Calculated properties

[an optimally tuned hybrid (PBE-based)] TiW2O8 [C2/c]: tuned short-range exact-exchange mixing parameter = 20.0 %, second central moment of the Wannier function used in the tuning procedure = 1.11 Å²